Calculated properties

| compound | symmetry | system | functional | remark | log10 of the sulfur solubility (atoms per host atom) at 100 °C | log10 of the sulfur solubility (atoms per host atom) at 400 °C | log10 of the sulfur solubility (atoms per host atom) at 800 °C |
|---|---|---|---|---|---|---|---|
| Ru | P63/mmc | S trapped at a vacancy, vacancies in equilibrium, under 1 bar of S2, if no compound forms | r²SCAN | not checked against measurements | -20.9 | -13.1 | -9.4 |
| TiAl3 (titanium trialuminide) | I4/mmm | S_i, in 1 bar H2S + 1 bar H2, provided no compound precipitates | r²SCAN | not checked against measurements | -32.8 | -19.6 | -13.3 |
| Ti (titanium) | P63/mmc | S_i, 1 bar S2 atmosphere, in the absence of compound formation | r2SCAN+rVV10 on rescaled r2SCAN geometries | not checked against measurements; beyond the dilute limit, so only a formal value | 32.6 | 15.7 | 8.0 |
| TiAlN2 | I41/amd | S_i, S kicks out one N and occupies its site, H2S and H2 partial pressures of 1 bar each, neglecting compound formation | r²SCAN | not checked against measurements; the small cell strains the interstitial, raising its energy | -89.5 | -50.9 | -32.8 |